First-principles data

Crystal	Symmetry	Theory	Result
La₂Fe₂Al₂C	C2/m	DFT-r2SCAN	mean nearest-neighbour (NN) distance of aluminum for a coordination number of 3 2.396 Å
Sc4Ag4Al3In	Imm2	DFT-r2SCAN	mean nearest-neighbour (NN) distance of aluminum for a coordination number of 3 2.616 Å
La₂AlPtGe₂	Pc	DFT-r2SCAN	mean nearest-neighbour (NN) distance of aluminum for a coordination number of 3 2.493 Å; mean nearest-neighbour (NN) distance of platinum for a coordination number of 3 2.510 Å
La₂Zn₂AlGa	Cm	DFT-r2SCAN	mean nearest-neighbour (NN) distance of aluminum for a coordination number of 3 2.660 Å; mean nearest-neighbour (NN) distance of gallium for a coordination number of 3 2.670 Å